{"formula": "Cs2CePmS4", "sg": "No. 10", "xc": "r²SCAN+rVV10", "total magnetic moment without the Pm 4f contribution [μB per formula unit]": 1, "magnetization excluding the Pm 4f moments [T]": 0.047}
{"formula": "ScHfCoRh", "sg": "No. 216", "xc": "r²SCAN", "DOS at the Fermi level (SOC included) [per eV per atom]": 0.35, "cohesive energy including spin-orbit coupling [eV atom⁻¹]": 5.66}
{"formula": "Li14MgSi4", "sg": "I-42d", "xc": "r²SCAN", "mn* parallel to the (001) plane [m_e]": 0.34, "me* along c [m_e]": 0.56}
{"formula": "SrPt3ZnB", "sg": "No. 191", "xc": "r²SCAN", "mean Bader basin volume V_Bader of Sr [Å^3]": 17.0, "mean Bader basin volume V_Bader of Pt [Å^3]": 20.5, "mean Bader basin volume V_Bader of Zn [Å^3]": 13.3, "mean Bader basin volume V_Bader of B [Å^3]": 6.5}
{"formula": "C4H6AgN3O5", "sg": "No. 62", "xc": "r²SCAN+rVV10", "mean Bader charge on silver atoms [e]": 0.75, "mean Bader charge on carbon atoms [e]": 0.95, "mean Bader charge on oxygen atoms [e]": -0.84, "mean Bader charge on nitrogen atoms [e]": -0.59, "mean Bader charge on hydrogen atoms [e]": 0.23}
{"formula": "Th2C3", "sg": "I-43d", "experiment": "band gap = 0 eV (a metal, no gap)", "xc": "r²SCAN", "theoretical bandgap [eV]": 0.0}
{"formula": "NaMgInBr6", "sg": "No. 163", "xc": "r²SCAN+rVV10", "electric field gradient Vzz at Na [×10²¹ V/m²]": -0.134, "Na-site field-gradient asymmetry parameter": 0.00, "magnitude of the Na quadrupole coupling constant [MHz]": 0.338, "highest NQR transition frequency for Na [MHz]": 0.169, "electric field gradient Vzz at Mg [×10²¹ V/m²]": 0.033, "Mg-site field-gradient asymmetry parameter": 0.00}
{"formula": "KCa2(HPO4)(H2PO4)3·2H2O", "sg": "P1", "xc": "r²SCAN", "electron density-of-states effective mass [m_e]": 0.54, "conduction-band effective DOS at 300 K [cm^-3]": 1e+19, "energy difference between the first and second conduction bands [eV]": 1.03, "density of states effective mass of holes [m_e]": 22, "effective density of states at the valence band edge at 300 K [cm^-3]": 2.5e+21, "valence-band separation Ev1 − Ev2 [eV]": 0.04}
{"formula": "Zr3Ag2Zn", "sg": "No. 123", "xc": "r²SCAN", "formation energy from the elements [eV atom⁻¹]": -0.1}
{"formula": "MnNb3(PO4)6", "sg": "No. 1", "xc": "r²SCAN+U", "∂Eg/∂p [meV/GPa]": -7.4, "theoretical hydrostatic deformation potential of the gap (dE_g/dlnV) [eV]": 0.46, "theoretical rate of change of the minimum vertical gap with the natural logarithm of volume [eV]": 0.38, "normalized volume derivative of the magnetic moment, (V/M)(dM/dV)": 0.00, "inverse volume compressibility [GPa]": 61.8}
{"formula": "C16H16N2O3", "sg": "P-1", "xc": "r²SCAN + spin-orbit coupling", "magnitude of the valence-band spin splitting [meV]": 0.00, "k-linear spin-splitting coefficient of the valence band [eV Å]": 0.00, "conduction-band spin splitting [meV]": 0.00, "CB spin-splitting coefficient α [eV Å]": 0.00}
{"formula": "K2LaPrS4", "sg": "No. 10", "xc": "HSE", "remark": "4f levels left out", "theoretical smallest valence-to-conduction band separation at the same k-point [eV]": 3.30}
{"formula": "LaPtCuGe2", "sg": "No. 119", "xc": "r²SCAN", "dNN(Cu–Ge) [Å]": 2.50, "dNN(Pt–Ge) [Å]": 2.50, "dNN(La–Ge) [Å]": 3.30}
{"formula": "CoIrP", "sg": "No. 216", "case": "193Ir Mössbauer spectrum", "xc": "r²SCAN", "Ir isomer shift δ (vs. Ir metal) [mm/s]": -0.04, "iridium quadrupole splitting Δ [mm/s]": 0.00}
{"formula": "ZnInSb", "sg": "No. 62", "xc": "r²SCAN+rVV10", "electric field gradient Vzz at Zn [×10²¹ V/m²]": 3.09, "Zn-site field-gradient asymmetry parameter": 0.08, "magnitude of the Zn quadrupole coupling constant [MHz]": 9.10, "highest NQR transition frequency for Zn [MHz]": 2.73, "electric field gradient Vzz at In [×10²¹ V/m²]": -4.32, "In-site field-gradient asymmetry parameter": 0.64}
{"formula": "BaPtAgSb2", "sg": "No. 129", "xc": "r²SCAN+rVV10", "theoretical bandgap [eV]": 0.0}